crystal  space group  system  functional  near-Fermi-level density of states (DOS, window half-width ≈ 0.4 eV) [states/eV per atom]
HfNb₅C₄  P1̄  Hfᵢ⁰ center, cell size N_atoms = 30  hybrid DFT (HSE06)  0.305